Calculated properties

| Formula | Case | Theory | Remark | Initial-state O 1s binding-energy shift (relative to its element's mean in the defect-free film) [eV] | Initial-state O 1s binding-energy shift (relative to the same atom without the defect) [eV] |
|---|---|---|---|---|---|
| amorphous In-Zn oxide (In:Zn = 1:5) | O atom (bonded to 1 In and 3 Zn; 3.91 Å from the defect) at interstitial H (charge +1; as a hydroxyl; nearest metals Zn at 2.4 Å, Zn at 2.6 Å, Zn at 2.6 Å, Zn at 2.8 Å and Zn at 2.9 Å) | r²SCAN | not checked against measurements; a learned potential made the glass; includes a lasting rearrangement of the glass; without the cell's charged background, about 0.2 eV higher per unit of positive charge; with the core hole its sign may differ | -0.06 | 0.08 |